Simulation summary

Task: estimate the DFT-r2SCAN result for ZrSrP2O8 in P-3.
Answer: lowest zone-center optical phonon frequency (negative if imaginary) -35.05 cm⁻¹

Task: estimate the DFT-PBEsol result for Cd4HgSe4Te in Imm2 (at the lattice parameters of HgZn4Se4Te).
Answer: lowest zone-center optical phonon frequency (negative if imaginary) -42.09 cm⁻¹